Simulation summary

DFT (r2SCAN) predicts that a V_O–S pair near the orthorhombic Hf0.5Zr0.5O2(100)/amorphous SiO2 heterointerface (0.7 Å from interface 1, on the orthorhombic Hf0.5Zr0.5O2 side) (remark: one site in one model; a metastable level in HSE06; includes a wider rearrangement of the stack; the same calculation in HSE06 missed its lab check) has a trap energy above the o-Hf0.5Zr0.5O2 valence band maximum, +4/+3 transition of 1.27 eV and a trap energy above the o-Hf0.5Zr0.5O2 valence band maximum, +3/+2 transition of 0.72 eV.